First-principles data

Calculations on In4S2Te3Se (space group P1, triclinic) with r2SCANh (remark: doubtful: it includes the strain energy of another functional's geometry) yield an energy of mixing from In2STe2 and In2SSe2 in the Imm2 structure of 5.121 meV/atom.
With HSE06, we obtain for In2STeSe (space group Cc, monoclinic) (remark: doubtful: it includes the strain energy of another functional's geometry) an energy of mixing from In2STe2 and In2SSe2 in the Imm2 structure of 3.401 meV/atom.